Calculated properties

Cr₄K₃F₁₂ in P1, triclinic by r2SCAN+U -> volume 14.3 Å³/atom
titanite-type CaGe₂O₅ in C2/c, monoclinic by r2SCAN meta-GGA -> net magnetic moment 0.00 μB/atom
Na2PdHg in F-43m by r2SCAN meta-GGA -> net magnetic moment 0.00 μB/atom
TiO₂ in Cm, monoclinic by r2SCAN meta-GGA -> calculated band gap 2.44 eV; vs experiment: TiO2 (phase not stated): band gap = 3.0 eV (298 K)
Mg3(O2)4 in R-3m by HSE06 hybrid DFT -> calculated least direct gap 0.10 eV
GaRh₂Nb₂Sb in I4̄2d, tetragonal by r2SCAN meta-GGA -> formation energy -0.62 eV/atom
serrabrancaite (MnPO₄·H₂O) by r2SCAN meta-GGA -> formation energy -1.91 eV/atom
cubic ZrPbO₃ by r2SCAN meta-GGA -> shear modulus 85 GPa, Young's modulus 219 GPa
TlLi₃O₂ in R3̄m, rhombohedral by DFT-LDA -> reflectance at 58.4 nm by TDDFT 2.1 %, reflectance at 30.4 nm by TDDFT 0.70 %, depth of absorption at 58.4 nm by TDDFT 20.2 nm, depth of absorption at 30.4 nm by TDDFT 15.6 nm
MgRbI₂Br in P4/mbm, tetragonal by r2SCAN meta-GGA -> volume 36.5 Å³/atom
Ir₄Na₃Ge₄ in I4̄3m, cubic by r2SCAN meta-GGA -> volume 19.4 Å³/atom
SrGeN₂ in I4̄2d, tetragonal by HSE06 hybrid DFT -> volume 14.3 Å³/atom
SeOBr2 in I-4 by r2SCAN+D4 -> net magnetic moment 0.00 μB/atom
Ag₂F₅ in C2/m, monoclinic by r2SCAN meta-GGA -> energy to give off F2 1.46 eV per molecule, mass that the first step gives off as F2 6.1 %
Li2CaMgN2 in I-42d by r2SCAN meta-GGA -> density 2.44 g/cm³, energy above competing phases 49 meV/atom, cohesive energy 3.48 eV/atom
BaMgO2 in P3121 by HSE06 hybrid DFT -> calculated least direct gap 4.87 eV, density 4.76 g/cm³, energy above competing phases 43 meV/atom